Computed values

| compound | symmetry | system | theory | remark | result |
|---|---|---|---|---|---|
| Al | Fm-3m | Mo-H pair (Mo on Al's site and interstitial H), 108-site supercell | PBEsol on rescaled r2SCAN geometries | not checked against measurements; takes r2SCAN's k-mesh correction, which is too large for this functional | E_bind for the most energetically favourable geometry found (positive if bound) 0.238 eV |
| bare NiAl(110) | - | C atom (in CH3; bonded to 3 H, and to Al and 2 Ni of the surface) of reacted GaMe3 (split into C2H6Ga (on Ni) and CH3 (on Al and Ni)), coverage 1.08 per nm² | r2SCAN on r2SCAN+rVV10 geometries | other products may be lower | Q_Bader of C (ground state) -0.71 e; final-state partial charge on C from Bader analysis, including the charge of the core hole -1.34 e; increase in the adsorbate's Bader electron population with the core hole (an overestimate of the charge transfer) 0.57 |
| amorphous InGaZnO_x (In/Ga/Zn molar ratio 2/1/1) | - | In atom (neighbours O at 2.05, 2.15, 2.20 and 2.20 Å; H at 1.80 Å; nearest metal In at 3.28 Å; 1.8 Å from the defect) at interstitial H (charge -1; as H on metal; nearest metals In at 1.8 Å, Ga at 2.4 Å, In at 2.6 Å, In at 3.2 Å and Zn at 3.4 Å) | DFT-r2SCAN | not checked against measurements; a learned potential made the glass; usually not the lowest form at this charge; includes a lasting rearrangement of the glass; without the cell's charged background, about 0.2 eV higher per unit of positive charge; with the core hole its sign may differ | initial-state In 1s core-level binding energy shift relative to the In average in the defect-free film -0.12 eV; initial-state indium 1s core-electron binding energy minus that of the same atom without the defect -0.07 eV |
| L21 YPd2Sn | - | r2SCAN-optimized geometry | PBEsol + Boltzmann transport with a constant relaxation time | the same calculation in r2SCAN missed its lab check on Hall coefficients for a constant mean free path; the lattice has imaginary phonons at 295 K in one or more functionals | initial slope dρ_H/dB of the ordinary Hall resistivity at 295 K (negative if electron-like) 4.15 ×10⁻¹⁰ m³/C |